Calculated properties

crystal & space group & system & method & remark & result \\
\hline
NiFe$_2$W(1 0 0) slab & No. 119 & 3.6 Å film & r2SCAN+rVV10 & doubtful: it includes the strain energy of another functional's geometry & specific surface energy 3.06 J m-2 \\
AgMg$_2$F$_5$ & No. 63 & - & HSE06 & - & calculated maximum gap around the Fermi energy 4.329 eV; calculated occupied-unoccupied gap 4.329 eV \\
ZnCd$_2$BeS$_4$ & No. 160 & - & PET-OMat-S (machine-learned potential) & - & atomic volume 21.6 Å³/atom \\
SnGe$_5$Se$_3$Te$_3$ & No. 8 & - & PET-OMat-S (machine-learned potential) & - & atomic volume 27.0 Å³/atom \\
HRhS$_2$ & No. 31 & isolated sheet, 2 layers & LDA & doubtful & m$_e$* 0.20 m₀ \\
Y$_4$GeBiTe$_2$ & No. 10 & - & HSE06 & - & atomic volume 28.9 Å³/atom \\
InAuTi$_4$C$_2$(11$\bar{2}$0) slab & No. 187 & 7.7 Å film & r2SCAN & - & workfunction 3.51 eV \\
TlCdSbBr6 & P312 & (11-20) surface, 10.7 Å film & r2SCAN & - & specific surface energy 0.14 J m-2 \\